When a (112̄0) slab of Y₃Ca (space group P6̄m2, hexagonal) (5.4 Å thick film) is calculated with HSE06, the DOS within ~0.2 eV of E_F is 1.191 states/eV per atom. We ran HSE06 on an ultrathin sheet of Pt₂SSe₃ (remark: doubtful) and found that its ionization potential (IP) is 6.42 eV.